Compound  Functional  Remark  Calculated optical band gap Eg from the Tauc plot [eV]  n(633 nm)
non-crystalline La2O3-TiO2-ZrO2-HfO2 (molar ratio 15.6:28.9:28.9:26.6)  r2SCAN with HSE06's shift  a learned potential made the glass  4.45  2.148